First-principles data

HSE06 run on Ag2CuAl (P4mm) finished: calculated band gap = 0.00 eV
r2SCAN run on Pd5Al2 (C2/c), (001) surface, 3.6 Å film finished: average nearest-neighbor distance ⟨d_NN⟩ = 2.416 Å, slab thickness between the outermost nuclei = 2.911 Å, separation of the closest pair of atoms = 2.318 Å
LDA run on MnAl2Si (P6_3/mmc) finished: electronic density of states near the Fermi level (within about 0.4 eV) = 0.450 states/eV per atom
rVV10 run on HfZrNb2S8 (C2/m) finished: electronic density of states near the Fermi level (within about 0.4 eV) = 0.387 states/eV per atom
r2SCAN run on TiVInC(11-20) (P6_3mc), d_slab = 4.6 Å finished: electronic density of states near the Fermi level (within about 0.2 eV) = 0.453 states/eV per atom
r2SCAN+SOC run on Ti5Ru4Cu(101) (P4/m), d_slab = 11.1 Å finished: calculated band gap = 0.00 eV
vdW-DF3-opt2 run on Ti6CuGa2(10-10) (P-62m), d_slab = 18.8 Å finished: electronic density of states near the Fermi level (within about 0.2 eV) = 1.319 states/eV per atom
GAM run on β-plumbic oxide, Ta-on-Pb substitution (Ta_{Pb}), 1 in every 8 substituted finished: calculated E_LUMO − E_HOMO = 0.000 eV
BEEF-vdW run on neptunium phosphide (Fm-3m) finished: electronic density of states near the Fermi level (within about 0.4 eV) = 2.547 states/eV per atom, spin polarization near the Fermi level = 88.29 %, maximum local spin moment = 3.595 μB; vs experiment: ordered moment = 1.8 μB (NaCl type, for Np, smaller of two moments in 3+3- structure)
TASK run on SrH12O6Cl2 (P321), Br substituting for Cl, 1 in 4 finished: calculated largest spacing between adjacent energy levels near the Fermi level = 7.530 eV, calculated E_LUMO − E_HOMO = 7.530 eV
SCAN+rVV10 run on InCrO3 (R-3), neutral In-on-Cr antisite (In_{Cr}), 40-atom supercell, referenced to the pure elements (remark: doubtful: it includes the strain energy of another functional's geometry) finished: E_f = 1.88 eV
rev-vdW-DF2 run on CaNi2In2 (C2/m) (remark: doubtful: it includes the strain energy of another functional's geometry) finished: E_form = -0.28 eV/atom
r2SCAN+D3(BJ) run on RbInBiH (R3m), neutral H vacancy, 32-atom cell finished: M_tot per cell = 0.939 μB, maximum local spin moment = 0.156 μB
PBEsol run on Rh2CuGe (Fm-3m), Fe-on-Rh substitution (Fe_{Rh}), 1 in every 16 substituted finished: substitution energy = 1.12 eV
HSE06 run on TaAg (Pm-3m) finished: calculated band gap = 0.00 eV
rVV10 run on FeCuO (P4/nmm), sheet, 1 layer (remark: not the ground state) finished: magnetic moment = 1.07 μB per atom
PBEsol run on PbCuF4 (C2/m) finished: a = 6.043 Å, length of lattice vector b = 5.740 Å, c lattice constant = 5.408 Å, density ρ = 6.326 g/cm³, average nearest-neighbor distance ⟨d_NN⟩ = 1.992 Å, β (conventional cell) = 104.0 deg
r2SCAN run on Laves phase RbBi2 finished: a = 9.603 Å; vs experiment: a = 9.601 Å (C15 Cu2Mg type)
DSH run on dimagnesium silicate (P-3m1), Cu-on-Mg substitution (Cu_{Mg}) (site 2 of 2), 1 in every 12 substituted finished: calculated largest spacing between adjacent energy levels near the Fermi level = 8.668 eV, calculated E_LUMO − E_HOMO = 8.668 eV, M_tot per cell = 1 μB, maximum local spin moment = 0.895 μB; vs experiment: undoped Mg2SiO4 (forsterite, olivine, Pnma): band gap = 8.8 eV (approximate)
TM run on Sc2InAlC (P4/mmm), Sn-on-In substitution (Sn_{In}), 1 in every 6 substituted finished: electronic density of states near the Fermi level (within about 0.4 eV) = 0.323 states/eV per atom
SOGGA run on Fe3Pt2Ni5 (P4/mmm), Co-on-Ni substitution (Co_{Ni}) (site 2 of 3), Co doping level: 20% finished: electronic density of states near the Fermi level (within about 0.4 eV) = 1.115 states/eV per atom, spin polarization near the Fermi level = -44.90 %, M_tot per cell = 12.75 μB, maximum local spin moment = 2.709 μB
r2SCAN run on chalcopyrite magnesium silicon diphosphide, Sb-on-Mg substitution (Sb_{Mg}), 1 in every 16 substituted (remark: doubtful: the moment doesn't fit the electron count, so bands are partly filled on this k-mesh) finished: M_tot per cell = 0.750 μB, maximum local spin moment = 0.176 μB
PBEsol run on Pd2GeO6, neutral O monovacancy (V_{O}) (next to 1 Ge and 2 Pd) in a sheet, 27-atom supercell, referenced to the pure elements finished: E_f = 2.27 eV
WC run on Mg4Pt2GaGe, slab model of the (11-20) surface, approximately 11 Å thick, indexed in the ordered unit cell, with Hg on the outermost Mg sites finished: calculated band gap = 0.00 eV